crystal & space group & functional & E_f [eV per atom] \\
\hline
La4O4(O2)3 & C2/m & r2SCAN & -2.61 \\
monoclinic Cu(NH₃)₂Br & No. 15 & r2SCAN+rVV10 & -0.44 \\
K2BaAu4 & R-3m & r2SCAN+rVV10 & -0.45 \\
Cu2WSe4 & I-42m & r2SCAN+rVV10 & -0.36 \\
tetragonal AgTiO₂F & No. 140 & r2SCAN & -2.38 \\
trigonal LaPrF₆ & No. 150 & r2SCAN+rVV10 & -4.52 \\
tetragonal Na₂YRu₄P₄ & No. 139 & r2SCAN & -0.87 \\
Ge3Ir2Te3 & R-3 & r2SCAN+rVV10 & -0.39 \\